formula	case	method	remark	result
the aqueous cleavage of the Si-Ge bond of Si(OSiH3)2(GeH3)-GeH3 (a cluster model of SiGe under its native oxide) by HF	3 further explicit waters, etchant at 1 mol/L, associative path	ωB97M-V/SMD//B3LYP-D4	this method missed its lab check; in ωB97M-V/SMD it lies below a neighboring minimum, so is no barrier from that side	Gibbs energy of the third transition state relative to the separated reactants (H transfer, 25 °C) 27.6 kJ/mol
combined attack of HF and H3O⁺ on a Si(OSiH3)2F-OSiH3 cluster representing SiO2 with Si–O bond rupture in aqueous medium	associative mechanism, 3 additional explicit waters, preformed etchant complex at 1 mol/L	PBE0-D3(BJ)/SMD//B3LYP-D4	this method missed its lab check; in ωB97M-V/SMD it lies below a neighboring minimum, so is no barrier from that side	Gibbs energy of the third transition state relative to the separated reactants (Si-O breaks, 25 °C) 56.8 kJ/mol